Crystal & Space group & System & Theory & Remark & Result \\
\hline
monoclinic FeCoPt5Ni3 & #8 & - & OFR2 & - & D(E) averaged from about 0.4 eV below to about 0.4 eV above E_F 1.038 states/eV per atom; spin polarization P close to the Fermi level -40.09 %; maximum site-projected spin moment 3.119 Bohr magnetons \\
tetragonal Sc5Pd2Au & #140 & neutral Sc_Au defect, cell size N_atoms = 32 & vdW-DF-C09 & - & D(E) averaged from about 0.4 eV below to about 0.4 eV above E_F 1.148 states/eV per atom \\
tetragonal BaMg4Ge3 & #123 & neutral Mg_Ge defect (8-fold site), cell size N_atoms = 32 & r2SCAN & - & D(E) averaged from about 0.4 eV below to about 0.4 eV above E_F 0.209 states/eV per atom \\
ScPdSi & P31m & - & HSE12s & - & D(E) averaged from about 0.4 eV below to about 0.4 eV above E_F 0.406 states/eV per atom \\
Hf6TiN7 & I4/mmm & Zr substituting for Hf (site 1 of 3), 8.33% Zr & HSE06 & - & D(E) averaged from about 0.4 eV below to about 0.4 eV above E_F 0.281 states/eV per atom \\
C15 NbCr2 & - & - & HSE06 & - & D(E) averaged from about 0.4 eV below to about 0.4 eV above E_F 0.673 states/eV per atom \\
MnFe6Ga & P-6m2 & Al substituting for Fe (site 2 of 2), 1 in 18 & r2SCAN & - & D(E) averaged from about 0.4 eV below to about 0.4 eV above E_F 0.749 states/eV per atom; spin polarization P close to the Fermi level -48.61 %; net spin magnetisation per cell 51.86 Bohr magnetons; maximum site-projected spin moment 3.394 Bohr magnetons \\
monoclinic YAg7Al5 & #5 & neutral Ag_Al defect (site 3 of 3), cell size N_atoms = 26 & r2SCAN & - & D(E) averaged from about 0.4 eV below to about 0.4 eV above E_F 0.308 states/eV per atom \\
hexagonal SrPd3Au2 & #191 & - & PBEsol & - & D(E) averaged from about 0.4 eV below to about 0.4 eV above E_F 0.592 states/eV per atom \\
triclinic Pd3Cu7 & #2 & - & PBEsol & - & D(E) averaged from about 0.4 eV below to about 0.4 eV above E_F 0.390 states/eV per atom \\
Cr3Ir & Pm-3n & Sn substituting for Ir, 25% Sn & optB88-vdW & - & D(E) averaged from about 0.4 eV below to about 0.4 eV above E_F 1.218 states/eV per atom \\
monoclinic CuRu4Ni3 & #10 & - & LDA & - & D(E) averaged from about 0.4 eV below to about 0.4 eV above E_F 1.328 states/eV per atom \\
TaWMo2P4 & P3m1 & - & HSE06 & - & D(E) averaged from about 0.4 eV below to about 0.4 eV above E_F 0.325 states/eV per atom \\
rhombohedral PtAu11Zn4 & #160 & - & r2SCAN+SOC & doubtful & D(E) averaged from about 0.4 eV below to about 0.4 eV above E_F 0.342 states/eV per atom \\
tetragonal Pd4NiPt4 & #139 & - & PBEsol & - & D(E) averaged from about 0.4 eV below to about 0.4 eV above E_F 1.568 states/eV per atom; spin polarization P close to the Fermi level -17.26 %; G_H 72.56 GPa; E_VRH 197.7 GPa; elastic stiffness c11 364.6 GPa; elastic stiffness c12 155.6 GPa \\
hexagonal Nb4AlSiC2 & #187 & In_Si defect, substitution level 1/4 & r2SCAN+SOC & - & D(E) averaged from about 0.4 eV below to about 0.4 eV above E_F 0.386 states/eV per atom \\
rhombohedral MgNi4Ga3 & #166 & - & HSE06 & - & D(E) averaged from about 0.4 eV below to about 0.4 eV above E_F 0.295 states/eV per atom \\
tetragonal WMo8 & #139 & neutral O_i defect, cell size N_atoms = 27 & vdW-DF-C09 & - & D(E) averaged from about 0.4 eV below to about 0.4 eV above E_F 0.668 states/eV per atom \\
Mg2ScGe & P4/mmm & neutral Sc vacancy, 32-atom cell & PBEsol & - & D(E) averaged from about 0.4 eV below to about 0.4 eV above E_F 0.342 states/eV per atom \\
tetragonal SrMg5 & #123 & neutral V_Sr defect, cell size N_atoms = 54 & LDA & - & D(E) averaged from about 0.4 eV below to about 0.4 eV above E_F 0.527 states/eV per atom \\
monoclinic TaMoS3Te & #6 & N_S defect (site 1 of 6), substitution level 1/12 & r2SCAN+D3(BJ) & - & D(E) averaged from about 0.4 eV below to about 0.4 eV above E_F 0.381 states/eV per atom \\
monoclinic Co2Zr3Si4 & #12 & Mo_Zr defect (13-fold site), substitution level 1/9 & r2SCAN+SOC & - & D(E) averaged from about 0.4 eV below to about 0.4 eV above E_F 0.564 states/eV per atom \\
monoclinic Sn3GeSi12 & #8 & - & HSE06 & - & D(E) averaged from about 0.4 eV below to about 0.4 eV above E_F 0.059 states/eV per atom \\
Ru3Ir2Cu2Al3 & P-1 & - & PBEsol & - & D(E) averaged from about 0.4 eV below to about 0.4 eV above E_F 0.889 states/eV per atom \\
hexagonal Mn2Ni3Si & #194 & Ge_Si defect, substitution level 1/6 & PBEsol & - & D(E) averaged from about 0.4 eV below to about 0.4 eV above E_F 0.707 states/eV per atom; spin polarization P close to the Fermi level -23.81 %; net spin magnetisation per cell 47.79 Bohr magnetons; maximum site-projected spin moment 3.491 Bohr magnetons \\
tetragonal PdPt3Ni4Ge2Ti2 & #107 & - & r2SCAN & doubtful: the average over energy may be far from the value at the Fermi level itself, and can even change the other way & D(E) averaged from about 0.4 eV below to about 0.4 eV above E_F 0.449 states/eV per atom \\
trigonal AuCuIn2Sn4 & #156 & neutral Cu_Sn defect (next to 3 Au and 3 In), cell size N_atoms = 32 & r2SCAN+SOC & - & D(E) averaged from about 0.4 eV below to about 0.4 eV above E_F 0.447 states/eV per atom \\
trigonal Ti3S5Te & #156 & Sb_Te defect, substitution level 1/4 & vdW-DF-cx & - & D(E) averaged from about 0.4 eV below to about 0.4 eV above E_F 0.406 states/eV per atom \\
tetragonal SrRhGa3 & #107 & neutral V_Ga defect (5-fold site), cell size N_atoms = 25 & PBEsol & - & D(E) averaged from about 0.4 eV below to about 0.4 eV above E_F 0.532 states/eV per atom \\
tetragonal VMnGa & #107 & - & r2SCAN & - & D(E) averaged from about 0.4 eV below to about 0.4 eV above E_F 0.768 states/eV per atom \\
tetragonal Au4Cu & #139 & - & HSE06 & doubtful: the k-mesh, or the interpolation on it, may be too coarse & D(E) averaged from about 0.4 eV below to about 0.4 eV above E_F 0.210 states/eV per atom \\
titanium monofluoride (TiF) & - & O_F defect in a sheet, substitution level 1/18 & r2SCAN & - & D(E) averaged from about 0.4 eV below to about 0.4 eV above E_F 0.191 states/eV per atom \\